Calculations on MnFe2Co3 (P4/mmm) with DFT (r2SCAN) yield a mean interband ε2 from 800 to 2500 nm of 27. Calculations on hexagonal OsRb₃Cl₈ (P6₃mc) with r²SCAN+rVV10 yield a magnetisation of 0.10 T. With DFT (r2SCAN), we obtain for monoclinic Hg₆Ge₂O₇ (C2/m) a mean Bader basin volume (Hg) of 25.7 Å³, a mean Bader basin volume (Ge) of 7.8 Å³ and a mean Bader basin volume (O) of 14.6 Å³. With DFT (r2SCAN), we obtain for monoclinic ZnSrTl₂F₆ (C2/m) an electron density of states mass of 0.54 m_e, an effective density of conduction states at 300 K of 9.9e+18 per cm³, a distance to the next conduction band of 1.22 eV, a hole mass of 3.2 m_e, a hole density of states mass of 9.5 m_e and an effective density of valence states at 300 K of 7.3e+20 per cm³. Calculations on AgAu2Sn8 (C2/m) with DFT (r2SCAN) yield a resistivity times mean free path along worst axis of 17.1 ×10⁻¹⁶ Ω m². Calculations on monoclinic PdP₂O₆ (C2/c) with r²SCAN with spin–orbit coupling yield a r2SCAN gap with the coupling of 2.08 eV. Calculations on C11H17N5O (P-1) with r²SCAN+rVV10 yield an electron density of states mass of 16 m_e, an effective density of conduction states at 300 K of 1.6e+21 per cm³, a distance to the next conduction band of 0.10 eV, a hole mass of 14 m_e, a hole density of states mass of 10 m_e and an effective density of valence states at 300 K of 8.2e+20 per cm³. Calculations on orthorhombic InMg₃Y₂ (Fmmm) with DFT (r2SCAN) yield a bulk modulus of 49 GPa. Calculations on monoclinic Ni₂Y₃Ge₄ (C2/m) with DFT (r2SCAN) yield a plasma frequency of 2.89 eV, a rms Fermi velocity of 3.71 ×10⁵ m/s, a resistivity times mean free path of 23.4 ×10⁻¹⁶ Ω m², a lowest plasma frequency of 2.05 eV, a highest plasma frequency of 3.34 eV and a resistivity times mean free path along best axis of 19.0 ×10⁻¹⁶ Ω m². Calculations on RbCaSb (P4/nmm) with r²SCAN+rVV10 yield a field gradient Vzz (Rb) of -0.44 ×10²¹ V/m², a field gradient's asymmetry (Rb) of 0.00, a quadrupole coupling size (Rb) of 1.42 MHz, a highest NQR line (Rb) of 0.708 MHz, a field gradient Vzz (Ca) of 1.53 ×10²¹ V/m² and a field gradient's asymmetry (Ca) of 0.00. With r²SCAN+rVV10 shifted to the HSE06 gap, we obtain for GaIrCl6 (C2) a refractive index at long wavelengths of 2.03, an electronic permittivity of 4.12, a refractive index at 589 nm of 2.09, a birefringence at long wavelengths of 0.110, a birefringence at 589 nm of 0.131 and a Abbe number of 24. Calculations on monoclinic ZnFe₃B₂ (C2/m) with DFT (r2SCAN) yield a states at the Fermi level of 0.42 per eV per atom. With DFT (r2SCAN), we obtain for monoclinic Zn₂Cu₄Hf₃ (C2/m) a unscreened plasma energy of free electrons of 4.77 eV, a least unscreened plasma energy over polarisations of 3.88 eV, a lowest plasmon of 15.41 eV, a plasmonic quality −ε1/ε2 at 633 nm of 0.29, a sunlight absorbed by an opaque piece of 39 % and a daylight through a 10 nm film of 22 %. Calculations on rhombohedral BaYB₂O₆ (R3̄) with DFT (r2SCAN) yield a permittivity at 633 nm (ε1) of 1.5 and a permittivity at 633 nm (ε2) of 0.58. Calculations on monoclinic MoZnF₆ (C2/m) with r²SCAN+U+rVV10 yield a nearest neighbours (Mo–F) of 1.94 Å and a nearest neighbours (Zn–F) of 2.01 Å. With DFT (r2SCAN), we obtain for tetragonal ZnSc₂Ge₂ (P4/mbm) a field gradient Vzz (Sc) of 1.71 ×10²¹ V/m², a field gradient's asymmetry (Sc) of 0.93, a quadrupole coupling size (Sc) of 9.12 MHz, a highest NQR line (Sc) of 1.77 MHz, a field gradient Vzz (Zn) of -1.04 ×10²¹ V/m² and a field gradient's asymmetry (Zn) of 0.00. Calculations on Dy2CuB8O16 (P21/c) with r²SCAN+U yield a mean Bader basin volume (Dy) of 13.1 Å³, a mean Bader basin volume (Cu) of 9.2 Å³, a mean Bader basin volume (B) of 1.4 Å³ and a mean Bader basin volume (O) of 13.6 Å³. Calculations on the Mössbauer hyperfine parameters of 119Sn in tetragonal Sn₂Cu₂Sm (P4/nmm) with DFT (r2SCAN) yield a mean isomer shift against CaSnO3 or SnO2 of 1.77 mm/s. With r²SCAN+U, we obtain for monoclinic Nb₂CuBa₃O₉ (C2/m) a theoretical least direct gap of 2.26 eV. With DFT (r2SCAN), we obtain for Y6As2P3Se (C2/m) a width of hyperbolic range of 0.00 eV and a mean interband ε2 from 800 to 2500 nm of 0.55. With DFT (r2SCAN), we obtain for YNiAuIn (F-43m) a states at the Fermi level per eV per atom of its element (Y 4d) of 0.64, a states at the Fermi level per eV per atom of its element (Ni 3d) of 0.79, a states at the Fermi level per eV per atom of its element (Au 5d) of 0.11, a states at the Fermi level per eV per atom of its element (In 5s) of 0.038 and a states at the Fermi level per eV per atom of its element (In 5p) of 0.48. With r²SCAN+rVV10, we obtain for orthorhombic In₂PbRbBr₅ (Cmc2₁) a nearest neighbours (Pb–Br) of 2.98 Å, a nearest neighbours (In–Br) of 3.12 Å and a nearest neighbours (Rb–Br) of 3.29 Å. Calculations on tetragonal Al₆Zn₂Ca (P4/mmm) with DFT (r2SCAN) yield a quadrupole coupling size (Zn) of 11.0 MHz and a highest NQR line (Zn) of 3.30 MHz. With DFT (r2SCAN), we obtain for cubic PdIrCa₆Sr₂ (Fm3̄m) a log moment slope with log volume of -1.03 and a hydrostatic bulk modulus of 27.5 GPa. With DFT (r2SCAN), we obtain for rhombohedral Sr₆CaSnB₆O₁₈ (R3̄) a mean Bader basin volume (Sr) of 16.5 Å³, a mean Bader basin volume (Ca) of 11.7 Å³, a mean Bader basin volume (Sn) of 9.7 Å³, a mean Bader basin volume (B) of 1.5 Å³ and a mean Bader basin volume (O) of 15.1 Å³. With DFT (r2SCAN), we obtain for TaV5Rh2 (P-4m2) an elastic constant (C11) of 442 GPa, an elastic constant (C12) of 132 GPa, an elastic constant (C13) of 127 GPa, an elastic constant (C33) of 432 GPa, an elastic constant (C44) of 90.2 GPa and an elastic constant (C66) of 92.4 GPa. With DFT (r2SCAN), we obtain for rhombohedral Al₃Au₆Y₂ (R3̄c) a states at Fermi level with spin-orbit coupling of 0.39 per eV per atom. Calculations on trigonal Zn₂Pd₂ZrMg (P3̄m1) with DFT (r2SCAN) yield a states at the Fermi level of 0.65 per eV per atom. With DFT (r2SCAN), we obtain for Sc4Ga2O (I4/mmm) a colour CIELAB (L*) of 75, a colour CIELAB (a*) of 2, a colour CIELAB (b*) of 3 and a colour CIELAB (C*) of 4. Calculations on orthorhombic ZrLaS₃ (Cmcm) with DFT (r2SCAN) yield an electrons per atom (filled shells, La 5d) of 1.8, an electrons per atom (filled shells, La 4f) of 0.2, a band centre from the Fermi level (filled shells, La 4f) of -2.95 eV, an electrons per atom (filled shells, Zr 4d) of 2.7, an electrons per atom (filled shells, S 3p) of 4.6 and a band centre from the Fermi level (filled shells, S 3p) of -4.44 eV. With r²SCAN+U+rVV10 shifted to the HSE06 gap, we obtain for monoclinic WTl₂I₂Cl₄ (C2/m) a theoretical onset above band gap of 1.85 eV, an onset of direct absorption at 10 per μm of 3.22 eV, a direct absorption at 589 nm of 0.90 per μm and an efficiency of an ideal solar cell 0.5 μm thick by direct absorption of 6.0 %. With DFT (r2SCAN), we obtain for NiPt5Cu6 (Immm) a mean Bader charge (Ni) of 0.27 e, a mean Bader charge (Pt) of -0.48 e and a mean Bader charge (Cu) of 0.35 e.